DFT results

* CdZr6N4 (Cmcm, no. 63): DFT-PBEsol energy of formation -1.43 eV/atom
* Sr2Ag2In (C2/c): DFT-r2SCAN energy of formation -0.40 eV/atom
* HgIn2Se3 (P3m1, no. 156): r2SCAN+rVV10 energy of formation -0.43 eV/atom
* SmSbO4 (P2_1/c, no. 14): DFT-r2SCAN energy of formation -2.59 eV/atom
* Mg15Hf48MnN16 (Fmm2, no. 42): DFT-r2SCAN energy of formation -0.75 eV/atom
* Pd15InBi4 (P4/mmm): DFT-r2SCAN energy of formation -0.28 eV/atom
* CuHg2GaS4 (I-4, no. 82): r2SCAN+rVV10 energy of formation -0.46 eV/atom
* Chevrel-phase Mo3S4: DFT-r2SCAN energy of formation -0.79 eV/atom
* Mg3Zr2O7 (I4/mmm, no. 139): DFT-r2SCAN energy of formation -2.72 eV/atom
* AgCd8Zn23Te32 (P-42m): r2SCAN+rVV10 energy of formation -0.49 eV/atom
* ZrTaNi6 (Pmma, no. 51): DFT-r2SCAN energy of formation -0.38 eV/atom
* La16FeO16Se3S8 (Cm, no. 8): r2SCANh energy of formation -3.13 eV/atom